Simulation summary

| Crystal | Symmetry | System | Method | Remark | Result | measured |
|---|---|---|---|---|---|---|
| PtCuGaMg | F-43m | - | HSE06 | - | cell volume per atom 15 A^3/atom | - |
| AlP | F-43m | on the lattice of AlAs | B3LYP | - | calculated bandgap 3.2 eV | unstrained AlP (zincblende, F-43m): band gap 2.4 eV (indirect) |
| NiGe2 | C2/m | - | r2SCAN | - | cell volume per atom 15 A^3/atom | - |
| Mg2HfGeO6 | R3 | +2.4% uniaxial strain along [0001] | PBEsol | - | calculated bandgap 3.9 eV | - |
| ScSb3Se4Te2 | - | sheet, +1% uniaxial strain in its plane, at right angles to a shortest lattice vector | HSE06 | doubtful | ionization energy 6.0 eV | - |
| SbPbF7 | P-1 | - | rVV10 | - | cell volume per atom 14 A^3/atom | - |
| CdSiCl6 | R-3 | - | PBEsol | - | cell volume per atom 22 A^3/atom | - |
| LiLuPdGe | F-43m | - | HSE06 | - | cell volume per atom 17 A^3/atom | - |
| Cu2CoAl3 | P4/mmm | - | PBEsol | - | cell volume per atom 12 A^3/atom | - |
| BaLaO6I | P312 | - | WC | - | hole effective mass mh* harmonically averaged over directions 1.500 m0 | - |
| MgHg2Se3 | Cc | - | r2SCAN | - | isotropic aggregate VS 1.521 km s⁻¹; θD from elastic constants 167.2 K | - |
| CsRbMgCrH6 | P3m1 | spins ferromagnetic | r2SCAN | - | formation energy -0.3 eV atom⁻¹ | - |